{"formula": "Ru2Ni3Al3Si2", "sg": "Amm2", "case": "+2% biaxial strain in the (001) plane", "xc": "HISS", "calculated band-gap energy [eV]": 0.00}
{"formula": "FeAsSe", "sg": "P21/c", "xc": "DFT-PBEsol", "hole effective mass (harmonic mean over directions) [m₀]": 1.697}
{"formula": "C5H4N2O2", "sg": "No. 11", "case": "-3% uniaxial strain along [010], other dimensions held", "xc": "r2SCAN+D3(BJ)-ATM", "remark": "doubtful", "CBM effective mass [m₀]": 3.05}
{"formula": "Ge1 Lu1", "sg": "No. 63", "case": "on the lattice of YGe", "xc": "HISS", "K_0 [GPa]": 67}